DFT-LDA run on WRuPdSi3 (Pmm2) finished: theoretical electronic band gap = 0.00 eV
SevenNet-l3i5 (machine-learned potential) run on tetragonal intermetallic Fe5Co3PdNi (No. 99) finished: softest optical mode frequency at q = 0 (negative if unstable) = 71.56 cm⁻¹
HISS run on Cs2HOCl (P21/m) finished: theoretical electronic band gap = 5.82 eV
r²SCAN+SOC run on orthorhombic Sc4AsBi3 (No. 65), neutral point defect Vac(Bi) (site 2 of 2), 32-atom cell finished: N(E) within ~0.4 eV of E_F = 0.317 states/eV per atom
HSE06 hybrid DFT run on cubic rubidium vanadium bromide (Rb2VBr6) (No. 225), neutral point defect He(i), 36-atom cell finished: total spin moment per cell = 4 μ_B, highest spin moment of any atom = 1.142 μ_B
r²SCAN+rVV10 run on Cs2SnHgBr6 (R-3) (remark: doubtful) finished: electron band mass = 0.20 m0
r2SCAN meta-GGA run on orthorhombic intermetallic BaAg2In2 (No. 67) finished: N(E) within ~0.4 eV of E_F = 0.577 states/eV per atom
r²SCAN+D3(BJ) run on trigonal zirconium silicide (Zr10Si7) (No. 162), neutral point defect C(i), 34-atom cell, Si-rich finished: formation enthalpy = -1.02 eV
r²SCAN+D3(BJ) run on PdZnF6 (R-3), (11-20) surface, 5.0 Å film finished: surface energy σ = 0.94 J/m^2
PBEsol+DMFT run on TiCo3, (0001) film, about 8 Å thick, with Pt for the outermost Ti finished: maximum long-time d-shell magnetic moment in the paramagnetic phase = 0.803 μ_B, maximum equal-time d-shell moment = 1.633 μ_B, quasiparticle mass renormalization = 2.046
r²SCAN+D3(BJ) run on monoclinic indium aluminum selenide (In3AlSe6) (No. 8), point defect Hg(In) (4-fold site), 1 in 12 finished: substitutional energy = 2.07 eV
r²SCAN+rVV10 run on orthorhombic gold zinc indium antimonide (Au7ZnIn2Sb2) (No. 69) finished: N(E) within ~0.4 eV of E_F = 0.335 states/eV per atom
r2SCAN meta-GGA run on monoclinic YPb2SbO6 (No. 12), neutral point defect Y(Sb), 40-atom cell finished: total spin moment per cell = 2 μ_B, highest spin moment of any atom = 0.329 μ_B
optPBE-vdW run on monoclinic intermetallic RuRh2Pt6 (No. 12), (010) surface, 5.8 Å film finished: workfunction = 5.62 eV
DFT-LDA run on rhombohedral As3Se4 (No. 166), two-dimensional structure, 2 layers (remark: doubtful) finished: N(E) within ~0.2 eV of E_F = 0.379 states/eV per atom
r2SCAN meta-GGA run on orthorhombic zirconium aluminum sulfide (Zr3AlS) (No. 63), neutral point defect S(Al), 30-atom cell finished: mean outward relaxation of the nearest neighbours around the defect = -0.089 Å, maximum host-atom displacement Δr_max = 0.191 Å
WC run on Heusler ScPd2In (No. 225), (110) surface, 9.2 Å film finished: workfunction = 3.80 eV
DFT-LDA run on tetragonal intermetallic MnNi2Al3 (No. 123), (110) surface, 4.0 Å film finished: N(E) within ~0.2 eV of E_F = 0.628 states/eV per atom, spin polarisation in the vicinity of the Fermi level = -20.85 %, highest spin moment of any atom = 3.470 μ_B
DFT (PBEsol) run on tetragonal intermetallic YNbSn (No. 129), neutral point defect Y(i), 24-atom cell, from the pure elements finished: formation enthalpy = 3.34 eV
MS-PBEl run on monoclinic Si2CN4 (No. 7), point defect Ge(N) (3-fold site), 1 in 16 finished: total spin moment per cell = 0.999 μ_B, highest spin moment of any atom = 0.367 μ_B
DFT (PBEsol) run on tetragonal intermetallic Fe3Pd5 (No. 123), (110) surface, 3.8 Å film finished: average nearest-neighbor distance = 2.509 Å, slab thickness between the outermost nuclei = 1.912 Å, minimum atomic pair distance r_min = 2.497 Å
HSE06 hybrid DFT run on orthorhombic cobalt silicide (Co3Si) (No. 59) (remark: doubtful: it includes the strain energy of another functional's geometry) finished: heat of formation = -0.14 eV atom⁻¹
DFT (PBEsol) run on monoclinic Y2Fe2CSn2 (No. 12), point defect Ru(Fe), 1 in 8 finished: a-axis length = 11.09 Å, b lattice parameter = 4.066 Å, c lattice constant = 7.098 Å, avg. dopant–NN distance = 1.866 Å, relative change in mean atomic volume = 0.984 %
DFT (PBEsol) run on orthorhombic ruthenium iridium oxide (RuIrO4) (No. 65), (010) surface, 6.3 Å film finished: surface energy σ = 1.46 J/m^2